[r2SCAN meta-GGA] rhodochrosite (MnCO3) [R-3c]: largest local moment = 4.27 Bohr magnetons, magnetization = 0.00 T, energy gain of the FM state over the most stable alternative spin configuration = -21 meV per magnetic atom [experiment: ordered moment = 5 μB (calcite, for Mn)]